{"formula": "an N vacancy with added Cl near the interface of Si3N4 on Si(001)", "case": "0.1 Å into the Si from interface 1", "xc": "r2SCAN", "remark": "one site in one model; the defect moves or rebonds away from this site; includes a wider rearrangement of the stack; not checked against measurements", "passivation reaction energy (negative if exothermic) exchanging atoms with Cl2 molecules (Fermi level at mid-gap of Si) [eV]": -2.54, "passivation reaction energy (negative if exothermic) from HCl, releasing 1/2 H2 (Fermi level at mid-gap of Si) [eV]": -1.58}
{"formula": "a Si dangling bond (backed by three Si) with added Cl near the interface of SiO2 on Si0.75Ge0.25(001) strained to Si", "case": "0.8 Å into the Si0.75Ge0.25 from interface 2", "xc": "HSE06", "remark": "one site in one model; the site was built around H, so may be tight; a lower structure may be missing; not checked against measurements", "passivation reaction energy (negative if exothermic) exchanging atoms with Cl2 molecules (Fermi level at mid-gap of Si0.75Ge0.25) [eV]": -1.98, "passivation reaction energy (negative if exothermic) from HCl, releasing 1/2 H2 (Fermi level at mid-gap of Si0.75Ge0.25) [eV]": -1.00}
{"formula": "an O vacancy with added Cl near the interface of monoclinic HfO2(001) on amorphous SiO2", "case": "0.7 Å into the monoclinic HfO2 from interface 1", "xc": "HISS", "remark": "one site in one model; the defect moves or rebonds away from this site; not checked against measurements", "passivation reaction energy (negative if exothermic) exchanging atoms with Cl2 molecules (Fermi level at mid-gap of monoclinic HfO2) [eV]": -0.60, "passivation reaction energy (negative if exothermic) from HCl, releasing 1/2 H2 (Fermi level at mid-gap of monoclinic HfO2) [eV]": 0.42}